PET-OMAD-S (machine-learned potential) predicts that Cu1 In1 Sc2 (space group P4/mmm) (at 1 GPa) has a volume of 18.9 Å³/atom. optB88-vdW predicts that O4 Sn1 Zr1 (space group Cmmm) (at 4 GPa) has a volume of 12.5 Å³/atom. MACE-MPA-0 (machine-learned potential) gives Pt3 S6 Se2 (space group P1) a volume of 18.8 Å³/atom. DFT (r2SCAN) gives VHfWC3 (space group P-3m1) a volume of 10.5 Å³/atom. HISS gives Li6 Lu1 Sb4 Y1 (space group C2/m) a volume of 20.9 Å³/atom. PBEsol+D3 gives Cd1 Hg2 Te4 Zn1 (space group Pmm2) a volume of 32.2 Å³/atom. DFT (r2SCAN) predicts that Mg1 Na2 Se4 Si1 (space group I-42m) has a volume of 27.4 Å³/atom. PET-OMat-S+D3(BJ) (machine-learned potential) gives Al1 Br5 Cl1 Lu1 (space group P1) a volume of 29.1 Å³/atom.